DFT results

[HSE] intermetallic Ba2Sr2Hg3Ga (Pm), superlattice, 2/2 stacking: volume = 35 Å³/atom
[r²SCAN] intermetallic PtAuIn3 (P2/m), superlattice, 1/1 stacking: volume = 21 Å³/atom